Crystal; Symmetry; Case; Theory; Remark; Result
cubic titanium trialuminide; -; (111) surface plane, 9.1 Å slab; MS-PBEl; doubtful: it includes the strain energy of another functional's geometry; surface energy per unit area 1.00 J/m²
Ti2TaB6; P-31m; neutral Ta-on-Ti antisite, 54-atom cell, from the pure elements; PBEsol; -; energy of formation 1.19 eV
AgGaSe2O8; C2/m; -; r²SCAN; -; "G_VRH 27.55 GPa; VRH-averaged elastic modulus E 69.96 GPa; Voigt-Reuss-Hill Poisson ratio ν_VRH 0.270; vL (polycrystal) 4.260 km/s; transverse sound velocity vt of the polycrystalline aggregate 2.392 km/s; elastic-constant Debye temperature TD 334.3 K"
tetragonal La3O2Sn; I4/mmm, No. 139; neutral C(i), 30-atom supercell; optPBE-vdW; -; electronic DOS in a window of about ±0.4 eV centered on the Fermi energy 0.370 states/eV per atom